Computed values

Q: What does r²SCAN give for intermetallic Ta<sub>3</sub>Cu in Pm-3m?
A: The computed energy band gap is 0.00 eV.

Task: estimate the PET-OMat-S (machine-learned potential) result for a (110)-oriented surface of indium lead telluride InPb<sub>4</sub>Te<sub>5</sub> in I4/mmm (12.8 Å thin film).
Answer: specific surface energy 0.12 J m⁻²

Q: What does PBE+D3(BJ) give for a neutral missing Se atom (V<sub>Se</sub>) (site 5 of 6) in hafnium zirconium tin selenide HfZrSnSe<sub>6</sub> in P3m1 (36-site supercell) (remark: doubtful: the moment doesn't fit the electron count, so bands are partly filled on this k-mesh)?
A: The net spin magnetic moment per cell is 1.34 μB and the maximum site-projected spin moment is 0.204 μB.

Task: estimate the SevenNet-0+D3(BJ) (machine-learned potential) result for an ordered Ge<sub>0.5</sub>Si<sub>0.5</sub>O<sub>2</sub>(001) slab in P2<sub>1</sub>/c (7.0 Å thin film).
Answer: specific surface energy 1.82 J m⁻²